At the DFT (r2SCAN) level, La₂Ni₄AsPN₂ in Amm2 shows an average DOS within approximately ±0.4 eV of the Fermi level of 0.633 states/eV per atom and an energy relative to the composition-weighted average of LaNi₂AsN and LaNi₂PN in their Cmcm forms of -0.588 meV per atom.
At the mTASK level, the point defect Sb_Nb (site 2 of 2) in Zr₃TaNb₂N₆ in P3m1 (1/8 substitution) shows an average DOS within approximately ±0.4 eV of the Fermi level of 0.304 states/eV per atom.
At the r2SCAN+SOC level, the neutral point defect V_Pd (site 5 of 5) in Pd₁₂In₃Sn in P4/mmm (32-site supercell) shows an average DOS within approximately ±0.4 eV of the Fermi level of 0.633 states/eV per atom.
At the PBEsol+SOC level, CrAl7 in Fm-3m shows an average DOS within approximately ±0.4 eV of the Fermi level of 0.513 states/eV per atom, a maximum spin magnetic moment on a single atom of 2.667 μB and a magnitude of the largest atomic orbital magnetic moment of 0.010 μB.
At the hybrid DFT (HSE06) level, Ba2SrIn in P4/mmm shows an average DOS within approximately ±0.4 eV of the Fermi level of 0.821 states/eV per atom.
According to r2SCAN+SOC, Sr₂Pt₃Al₄Ge in P4̄m2 has an average DOS within approximately ±0.4 eV of the Fermi level of 0.452 states/eV per atom.
According to hybrid DFT (HSE06), a neutral Ag-on-In antisite in AgInBi in F-43m (24-atom cell) (remark: doubtful) has an average DOS within approximately ±0.4 eV of the Fermi level of 0.439 states/eV per atom.
At the HISS level, LaYAuSi3 in Fmmm shows an average DOS within approximately ±0.4 eV of the Fermi level of 0.258 states/eV per atom.